| compound | system | functional | remark | result |
|---|---|---|---|---|
| bare alpha-Al2O3 (0001) | Si atom (in SiH3; bonded to 3 H, and to O of the surface) of reacted SiH3Cl (split into SiH3 (on O) and Cl (on Al)), areal coverage of 0.73 per square nanometer | PBEsol ΔSCF on r2SCAN+rVV10 geometries | its lab check passed, but had no case like this; other products may be lower | Si 2p3/2 XPS binding energy referred to the vacuum level of the surface before adsorption and calibrated to a single measured peak 106.37 eV |
| O_i in a-In-Ga-O (In:Ga = 3:1) | site optimized at q = 0 to a peroxide unit, with In neighbors 2.13, 2.32 and 2.38 Å from one O and 2.14 and 2.15 Å from the other | r2SCAN | a learned potential made the glass; not checked against measurements, and a related check on crystals missed; one site in one model; includes a lasting rearrangement of the glass | (-2/0) level relative to the valence band maximum 0.54 eV |
| otherwise H-covered (000-1) surface of 4H-SiC | reaction SiH4(g) → SiH3* + H* (dissociative adsorption) at two neighbouring top atoms (bare C and bare C), 0.98 nm² supercell | r2SCAN+rVV10 | its electronic state is in doubt | R(Si-C) in the transition-state geometry, new bond 2.49 Å; R(H-C) in the transition-state geometry, new bond 1.98 Å; d(Si–H) at the TS (bond cleaved) 1.56 Å; lower bound on ν_imag at the transition state 442 cm-1 |
| the aqueous oxidation of the Si-B bond of SiH2(OH)-BH3⁻ (a cluster model of boron-doped silicon) by HO2⁻ | 3 further explicit waters, etchant at 1 mol/L, one-step oxidation | ωB97M-V/C-PCM//B3LYP-D4 | this method missed its lab check; continuum solvation is poor at so high a charge | Gibbs energy of activation at 25 °C taken as the largest increase from the reactants or any preceding minimum 87.2 kJ mol⁻¹; log10 k (Eyring, per bond, k in s⁻¹, 25 °C, 1 M etchant) -2.5 |